Simulation summary

## NbTe3 (space group #11)
r2SCAN+rVV10 results
formation energy: -0.39 eV per atom

## V4AuGaC2 (space group #187)
r2SCAN results
absorption of a small sphere in water (400 to 700 nm): 13 μm²/μm³
absorption of a small sphere in water (700 to 1350 nm): 4.1 μm²/μm³

## K5CuAs2 (space group #194)
r2SCAN+rVV10 shifted to the HSE06 gap results
refractive index at 589 nm (across c): 2.70
refractive index at 589 nm (along c): 3.86

## NaBa3TaO6 (space group #167)
r2SCAN shifted to the HSE06 gap results
onset of direct absorption at 1 per μm: 5.09 eV
computed onset above band gap: 0.16 eV
onset of direct absorption at 10 per μm: 5.63 eV
direct absorption at 589 nm: 0.00 per μm
efficiency of an ideal solar cell 0.5 μm thick by direct absorption: 0.0 %

## La3Ni4Sn4 (space group #71)
r2SCAN results
formation energy: -0.58 eV per atom

## HfNbSi (space group I4/mmm)
r2SCAN results
nearest neighbours (Nb–Nb): 2.69 Å
nearest neighbours (Hf–Si): 2.74 Å

## Ta2FeNi (space group #38)
r2SCAN results
mean interband ε2 from 800 to 2500 nm: 47

## Ta4PtC2 (space group #63)
r2SCAN results
permittivity at 633 nm (ε1): 0.13
permittivity at 633 nm (ε2): 21

## Mn3CrSn2(PO4)6 (space group #1)
r2SCAN+U results
bulk modulus: 139 GPa

## CoPtIrO6 (space group #163)
r2SCAN+U results
log moment slope with log volume: 0.47
hydrostatic bulk modulus: 136 GPa

## Fr6PoO6 (space group R-3)
r2SCAN+rVV10 results
field gradient Vzz (Fr): -43.3 ×10²¹ V/m²
field gradient's asymmetry (Fr): 0.50
field gradient Vzz (Po): 0.46 ×10²¹ V/m²
field gradient's asymmetry (Po): 0.00
field gradient Vzz (O): 12.6 ×10²¹ V/m²
field gradient's asymmetry (O): 0.01

## MgCrP2O7 (space group #2)
r2SCAN+U results
hole mass (at 6° from [01−1]): 17 m_e
hole mass (at 13° from a): 33 m_e